monoclinic yttrium thorium silicide (YThSi2) (P21/m, no. 11) by r2SCAN -> density 6.77 g/cm³, energy above competing phases 24 meV/atom, cohesive energy 5.63 eV/atom, states at Fermi level 0.48 per eV per atom
Ca2PaN3 (Cmcm), (311) surface by r2SCAN (remark: perhaps lowered by a distortion) -> surface energy 0.73 J/m2
(3 3 1) full-Heusler ScPd2Sn surface by r2SCAN -> work function 4.31 eV
tetragonal NaCu4Zn5Sn2 intermetallic (P4/mbm, no. 127), (1 0 0) slab by r2SCAN -> surface energy 0.85 J/m2
monoclinic lead hafnium titanium oxide (PbHfTi2O8) (C2/c, no. 15) by r2SCAN+rVV10 -> bulk modulus 167 GPa
K3Fe6Co18GeP14 (Cmm2) by r2SCAN -> magnetic moment 0.00 μB/atom
monoclinic barium tin oxide (Ba5Sn2O9) (C2, no. 5), (2 0 -1) slab, differently terminated by r2SCAN (remark: may be polar) -> surface energy 0.76 J/m2
hexagonal hafnium tin boride (Hf5Sn2B8) (P-6m2, no. 187) by PBEsol, for its lowest face -> surface energy 0.72 J/m², work function 4.75 eV
monoclinic magnesium scandium zirconium nitride (MgScZrN3) (C2/m, no. 12) by r2SCAN -> formation energy -1.79 eV/atom
orthorhombic barium titanium oxide (Ba2TiO4) (Fmm2, no. 42) by HSE06 -> calculated least direct gap 3.82 eV, calculated band gap with spin-orbit coupling 3.62 eV
orthorhombic thallium zinc telluride (Tl2ZnTe2) (Ibam, no. 72) by r2SCAN+rVV10 -> formation energy -0.37 eV/atom
monoclinic AuInO2F2 (P2/m, no. 10) by G0W0@r2SCAN -> calculated band gap by G0W0 3.33 eV